Simulation summary

## bare Mo(110) vs. a-SiO$_{2}$ (4.1 OH/nm²), initial uptake of MoCl5 after the inhibitor butanoic acid (100 Pa; a full layer wherever it stays), P$_{prec}$ = 10 Pa
transition-state theory on r2SCAN+rVV10 (no better than guessing on published processes) results
remark: this method missed its lab check on sticking probabilities; first steps on ideal surfaces, not a film's selectivity; one patch of a glass that a learned potential made; the limits are for a further step that takes 1 s or no time; the slab has a lower form; this approach missed its lab check on selectivity; uptake on SiO2 is rough
lower limit of log10 of the uptake rate on Mo(110) over that on SiO2 (250 °C): 10.4
upper limit of log10 of the uptake rate on Mo(110) over that on SiO2 (250 °C): 19.9